Calculated properties

crystal; space group; functional; result
Mg₃Te₂Se; Cc; the study of doping limits (r2SCAN, against HSE06's band edges); "n-type doping limit below the conduction band minimum -0.358 eV; p-type doping limit relative to the valence band maximum 0.28 eV"
YSc₂N₃; P3̄m1; the study of doping limits (r2SCAN, against HSE06's band edges); "n-type doping limit below the conduction band minimum -2.11 eV; p-type doping limit relative to the valence band maximum 0.01 eV; lower of the n-type and p-type doping limits -2.11 eV"
Na₂In₂SiS₆; Cc; the study of doping limits (r2SCAN, against HSE06's band edges); "n-type doping limit below the conduction band minimum 0.39 eV; p-type doping limit relative to the valence band maximum 1.01 eV"
AgP₂; P2₁/c; the study of doping limits (r2SCAN, against HSE06's band edges); "n-type doping limit below the conduction band minimum 0.405 eV; p-type doping limit relative to the valence band maximum -1.12 eV"